Calculated properties

We ran AM05 on Ba2 O3 Zn1 [#62] and found that its theoretical band gap is 2.51 eV.